Simulation summary

Task: estimate the DFT-HSE06 result for substitutional Mn on the Hf site in monoclinic hafnium(IV) oxide [P2_1/c, No. 14] (charge -2, spin 5/2, about C1 symmetry, nucleus: O with 2 Hf at 1.96 to 2.05 Å and 1 Mn at 2.09 Å, 2.09 Å from the atom with the most spin).
Answer: isotropic ¹⁷O HFCC -7.97 MHz, anisotropic ¹⁷O hyperfine coupling constant b (A∥ = a + 2b) -1.25 MHz, ¹⁷O quadrupole coupling constant 0.43 MHz, asymmetry of the EFG tensor 0.37, N↑ − N↓ in the atom's Voronoi cell 0.053 electrons and integrated s spin density inside the atomic PAW sphere 0.004 electrons

Task: estimate the DFT-HSE06 result for the H-Sn pair (H_i–Sn_Si) in alpha-quartz silicon(IV) oxide (charge 0, spin 1/2, about C1 symmetry, nucleus: O with 1 Si at 1.60 Å and 1 Sn at 2.01 Å, 2.01 Å from the atom with the most spin).
Answer: isotropic ¹⁷O HFCC -74.4 MHz, anisotropic ¹⁷O hyperfine coupling constant b (A∥ = a + 2b) -22.5 MHz, ¹⁷O quadrupole coupling constant -4.27 MHz, asymmetry of the EFG tensor 0.89, N↑ − N↓ in the atom's Voronoi cell 0.133 electrons and integrated s spin density inside the atomic PAW sphere 0.009 electrons

Q: What does r²SCAN on HSE06 geometries give for substitutional P on the O site in α-aluminum(III) oxide (charge 0, spin 1/2, about C2 symmetry, nucleus: O with 4 Al at 1.87 to 1.98 Å, 2.76 Å from the atom with the most spin, mean of 2 alike) (remark: in a test radical the isotropic part was over 25% off the all-electron value)?
A: The isotropic ¹⁷O HFCC is -47.9 MHz and the anisotropic ¹⁷O hyperfine coupling constant b (A∥ = a + 2b) is -9.43 MHz.